Calculated properties

monoclinic silver metaborate (space group C2/m, No. 12) by HSE -> calculated direct band gap 3.340 eV, hole effective mass (harmonic mean over directions) 1.963 m_0
Y2CoGa3 (space group Cm) by r²SCAN+rVV10 -> calculated band gap 0.00 eV
tetragonal CaAu2AlS4 (space group I-42m, No. 121) by SevenNet-0 (machine-learned potential) -> V/N 20.7 Å^3/atom
rhombohedral ScAgSSe (space group R3m, No. 160) by GAM (remark: doubtful) -> average electron effective mass 0.95 m_0
Pt3Cu2 (space group R-3m), at 8 GPa by PET-OMat-S (machine-learned potential) -> V/N 13.7 Å^3/atom
rhombohedral Zr2VAl3 (space group R-3m, No. 166), +1.2% uniaxial strain parallel to [0001] by HSE (remark: without LO-TO splitting) -> top zone-centre optical mode 455 1/cm
orthorhombic Ta2WCB2 (space group Amm2, No. 38) by GGA-PBEsol -> V/N 11.7 Å^3/atom
tetragonal CuInSiS4 (space group I-4, No. 82), (001) in-plane biaxial strain of +1% by TASK -> calculated band gap 2.26 eV